Calculated properties

r²SCAN+U predicts that SrLaPrCo2ThO8 (P4mm) (remark: 4f moments left out) has a magnetic moment of 0.00 μB/atom.

r²SCAN predicts that TlMoYB3 (#164) has a magnetic moment of 0.00 μB/atom.

r²SCAN gives Zr22CsSi16Te4 (#65) a magnetic moment of 0.00 μB/atom.

r²SCAN predicts that HgHf2Zr2N3 (P63/mmc) has a magnetic moment of 0.00 μB/atom.

r²SCAN predicts that Ir4ThCsGe4 (#129) has a magnetic moment of 0.00 μB/atom.

r²SCAN+rVV10 gives Sm3Sc(HO2)(SeO4)4(OH)3·4H2O (P1) (remark: 4f moments left out) a magnetic moment of 0.00 μB/atom.

r²SCAN gives BaAl2Ge2 (P-3m1) a magnetic moment of 0.00 μB/atom.

r²SCAN predicts that MoAlBaKO6 (#216) has a magnetic moment of 0.00 μB/atom.

HSE predicts that Sb2O8S (#2) has a magnetic moment of 0.00 μB/atom.

r²SCAN predicts that Cu3NiSc2 (#166) has a magnetic moment of 0.00 μB/atom.

r²SCAN+rVV10 predicts that ordered In2Se0.5S2.5 (#59) has a magnetic moment of 0.00 μB/atom.

r²SCAN gives Nb2S3 (#7) a magnetic moment of 0.00 μB/atom.

r²SCAN+U gives WRh2O6 (#136) a magnetic moment of 0.00 μB/atom.

r²SCAN gives TaO2F (#187) a magnetic moment of 0.00 μB/atom.

r²SCAN+rVV10 predicts that Ga2CuRh (#4) has a magnetic moment of 0.00 μB/atom.

r²SCAN+U predicts that CaCu3O4 (Pm-3n) has a magnetic moment of 0.00 μB/atom.

r²SCAN+rVV10 gives Au2PtCs2 (#64) a magnetic moment of 0.00 μB/atom.

r²SCAN gives Pt2Ti3C2 (#164) a magnetic moment of 0.00 μB/atom.

r²SCAN gives Al3K3Sb4 (#52) a magnetic moment of 0.00 μB/atom.

r²SCAN gives Hf2N3 (#206) a magnetic moment of 0.00 μB/atom.

HSEsol predicts that Cs4CuInGe2S8 (C2) has a magnetic moment of 0.00 μB/atom.

r²SCAN gives NaCa3IrO6 (R-3c) a magnetic moment of 0.00 μB/atom.

r²SCAN+U gives Al3CuO6 (#146) a magnetic moment of 0.20 μB/atom.

r²SCAN+rVV10 predicts that NaB3O5 (#33) has a magnetic moment of 0.00 μB/atom.

r²SCAN predicts that ordered Ba2Hf0.5Ti0.5Se2S2 (#65) has a magnetic moment of 0.00 μB/atom.

r²SCAN predicts that SiOS (#5) has a magnetic moment of 0.00 μB/atom.

r²SCAN gives Hf21TlGeC14Sb13 (R3) a magnetic moment of 0.00 μB/atom.

r²SCAN+rVV10 predicts that ZnCa2N2 (#139) has a magnetic moment of 0.00 μB/atom.

r²SCANh predicts that Ca15PoS14 (Immm) has a magnetic moment of 0.00 μB/atom.

r²SCAN+D4 predicts that GeSiTe (#63) has a magnetic moment of 0.00 μB/atom.

r²SCAN gives Ir5Nb3 (#42) a magnetic moment of 0.00 μB/atom.

r²SCAN gives Zn3Ni12Mo (#123) (remark: the magnetic order is undecided) a magnetic moment of 0.00 μB/atom.